DFT results

1. hafnium nitride (#225), random distribution of Cu on the Hf sublattice, 12.0 defects per 100 lattice sites, i.e. 24% of the Hf sublattice, static lattice, directionally averaged: LDA + Kubo-Greenwood on PBEsol geometries (remark: over 15% unsure, as the sampled cells differ; the lattice partly rebuilt itself on relaxing; not fully relaxed) residual (zero-temperature) resistivity 208 μΩ-cm, ρ_res/c (c = defect concentration) 17 μΩ cm per % of sites
2. aluminum (#225), random distribution of Mg on the Al sublattice, 12.0 defects per 100 lattice sites, static lattice, directionally averaged: r2SCAN + Kubo-Greenwood on PBEsol geometries residual (zero-temperature) resistivity 4.2 μΩ-cm, ρ_res/c (c = defect concentration) 0.35 μΩ cm per % of sites
3. cobalt disilicide (#225), random distribution of Pt on the Co sublattice, 12.1 defects per 100 lattice sites, i.e. 36% of the Co sublattice, static lattice, directionally averaged: LDA + Kubo-Greenwood on PBEsol geometries (remark: the extrapolation to zero broadening is over 20% unsure) residual (zero-temperature) resistivity 13.2 μΩ-cm, ρ_res/c (c = defect concentration) 1.1 μΩ cm per % of sites
4. copper dialuminide (#140), random distribution of Sn on the Al sublattice, 24.8 defects per 100 lattice sites, i.e. 37% of the Al sublattice, static lattice, directionally averaged: PBEsol + Kubo-Greenwood residual (zero-temperature) resistivity 10.9 μΩ-cm, ρ_res/c (c = defect concentration) 0.44 μΩ cm per % of sites
5. titanium disilicide (#70), random distribution of Ar on the Si sublattice, 2.9 defects per 100 lattice sites, i.e. 4% of the Si sublattice, static lattice, directionally averaged: r2SCAN + Kubo-Greenwood on PBEsol geometries residual (zero-temperature) resistivity 81.6 μΩ-cm, ρ_res/c (c = defect concentration) 29 μΩ cm per % of sites
6. iridium (#225), random distribution of In on the Ir sublattice, 2.9 defects per 100 lattice sites, static lattice, directionally averaged: LDA + Kubo-Greenwood on PBEsol geometries residual (zero-temperature) resistivity 11.9 μΩ-cm, ρ_res/c (c = defect concentration) 4.1 μΩ cm per % of sites
7. scandium trialuminide (#221), random distribution of Ga on the Al sublattice, 25.0 defects per 100 lattice sites, i.e. 33% of the Al sublattice, static lattice, directionally averaged: r2SCAN + Kubo-Greenwood on PBEsol geometries residual (zero-temperature) resistivity 5.0 μΩ-cm, ρ_res/c (c = defect concentration) 0.20 μΩ cm per % of sites
8. tungsten (#229), random distribution of Mo on the W sublattice, 6.0 defects per 100 lattice sites, static lattice, directionally averaged: r2SCAN + Kubo-Greenwood on PBEsol geometries (remark: the extrapolation to zero broadening is over 20% unsure; may be somewhat high, as the method gives the perfect crystal a resistivity too; spin-orbit coupling, which is left out, would probably raise it) residual (zero-temperature) resistivity 0.44 μΩ-cm, ρ_res/c (c = defect concentration) 0.073 μΩ cm per % of sites
9. copper (#225), random distribution of Pt on the Cu sublattice, 12.0 defects per 100 lattice sites, static lattice, directionally averaged: LDA + Kubo-Greenwood on PBEsol geometries (remark: spin-orbit coupling, which is left out, would probably raise it) residual (zero-temperature) resistivity 17.3 μΩ-cm, ρ_res/c (c = defect concentration) 1.4 μΩ cm per % of sites
10. Ru36W54C10 (amorphous), prepared by melt quenching, static atoms: PBEsol + Kubo-Greenwood (remark: the same calculation in r2SCAN missed its lab check on glasses; a learned potential made the glass) residual electrical resistivity ρ_res 130 μΩ-cm
11. Ti48Al12O40 (amorphous), prepared by melt quenching, static atoms: PBEsol + Kubo-Greenwood (remark: the same calculation in r2SCAN missed its lab check on glasses; the true value may be far higher, owing to localization; a learned potential made the glass) residual electrical resistivity ρ_res 297 μΩ-cm
12. ruthenium (#194), random distribution of S on the Ru sublattice, 6.2 defects per 100 lattice sites, static lattice, directionally averaged: r2SCAN + Kubo-Greenwood on PBEsol geometries residual (zero-temperature) resistivity 49.2 μΩ-cm, ρ_res/c (c = defect concentration) 7.9 μΩ cm per % of sites